DFT results

## niobium pentoxide (#10)
r²SCAN results
shortest distance from Nb to another atom: 1.900 Å

## NbTi3O8 (#12)
PBEsol results
shortest distance from Nb to another atom: 1.987 Å